We ran LAK on Cd1 Se2 Zn1 (Cmmm, #65) and found that its mixing energy relative to CdSe and ZnSe in the P42/mnm structure is 12.05 meV per atom.